Computed values

According to PBEsol, IrLiCs2C6N6 (space group Fm-3m, No. 225) ((001) biaxial strain, ε∥ = +3.6%, ε⊥ = 0) has an electron effective mass m* of 0.59 m₀.

According to GW (G0W0 from PBE), ordered K0.5Na0.5Cl (space group P-3m1, No. 164) ((0001) biaxial strain, ε∥ = +1.5%, ε⊥ = 0) has a computed electronic band gap of 7.75 eV.

At the AM05 level, V3O4 (space group Fd-3m) (+2.4% biaxial strain in the (001) plane) shows a magnetic moment per atom of 0.94 μB per atom.

According to PET-MAD-S 1.6 (machine-learned potential), Ag2SrSi2 (space group I4/mmm, No. 139) ((001) biaxial strain, ε = +3%) (remark: without LO-TO splitting) has a maximum zone-center phonon frequency (no LO-TO splitting) of 405 cm⁻¹.

According to LDA, silica (space group Cm, No. 8) (remark: doubtful: it includes the strain energy of another functional's geometry) has a ΔHf of -3.01 eV/atom. Experimentally, SiO2 (cristobalite) has a formation enthalpy of -909.5 kJ/mol (298 K).

At the PET-MAD-S 1.6+D3(BJ) (machine-learned potential) level, SnGe2 (space group P-6m2, No. 187) ((0001) biaxial strain, ε = +1%) shows an energy difference ΔE with respect to the unstrained lattice of 1.913 meV/atom and an average in-plane normal stress (+ tensile, − compressive) of 1.145 GPa.

According to PET-OMAD-S (machine-learned potential), K2Be2AsP (space group P-6m2) has a C44 of 22.13 GPa.

At the r2SCAN level, Li2TaNbO6 (space group R3) (+2.4% biaxial strain in the (0001) plane) shows a volume of 10.9 Å^3/atom.

According to PBEsol, ordered Hf0.5Ti0.5O2 (space group Pmmm, No. 47) ((001) biaxial strain, ε = -1%) has a volume of 11.3 Å^3/atom.

At the LDA level, NbTaS4 (space group P2/m) (at 1 GPa) shows a density of states N(E) averaged over approximately EF ± 0.2 eV of 0.498 states/eV per atom.

At the r2SCAN level, MnSbO4 (space group C222_1, No. 20) shows a magnetic moment per atom of 0.67 μB per atom.

According to PBEsol, ordered SnS1.25Se0.75 (space group Cm, No. 8) (under uniaxial strain of -0.8% in the [100] direction) has an electron effective mass m* of 0.36 m₀.

According to r2SCAN, ordered NiGe0.5Si0.5 (space group P2_1, No. 4) ((001) biaxial strain, ε∥ = +1%, ε⊥ = 0) has a computed electronic band gap of 0.00 eV.

At the vdW-DF-C09 level, Ti2Si2MoC5 (space group R3m) (-0.5% biaxial strain in the (10-10) plane) shows a density of states N(E) averaged over approximately EF ± 0.2 eV of 0.337 states/eV per atom.

According to PBE0@PBE, scheelite-type zirconium silicate has a computed electronic band gap of 7.17 eV. As measured, ZrSiO4 (phase not stated) has a band gap of 6.5 eV (approximate).

According to PBEsol, ordered Sn0.75Ge0.25O2 (space group Pmmm, No. 47) (remark: doubtful: it includes the strain energy of another functional's geometry) has a configurational energy (Immm ordering taken as zero) of 18.53 meV/atom.